{"formula": "m-ZrO2", "case": "O monovacancy paired with Nb incorporated on the Zr sublattice (V_O–Nb_Zr), charge -1, spin 1, on the O site with 4 Zr at a mean 2.21 Å, about C1 symmetry, nucleus: Zr with 6 O at 2.01 to 2.32 Å, 3.3 Å from the atom with the most spin", "xc": "HSE06", "remark": "hardly checked against measurements for such a metal; the isotropic part is numerically unsure by about 3 MHz; the isotropic part lacks core polarization", "isotropic ⁹¹Zr hyperfine coupling a [MHz]": 7.02}
{"formula": "zircon-type ZrSiO4", "case": "H in an interstitial position paired with La incorporated on the Zr sublattice (H_i–La_Zr), charge +2, spin 1, about C1 symmetry, nucleus: Zr with 8 O at 2.05 to 2.31 Å, 8.31 Å from the atom with the most spin", "xc": "r²SCAN on HSE06 geometries", "remark": "the defect's images may have set the spin's place; the isotropic part is numerically unsure by about 3 MHz; the isotropic part lacks core polarization; in a test radical the isotropic part was over 25% off the all-electron value", "isotropic ⁹¹Zr hyperfine coupling a [MHz]": 4.49}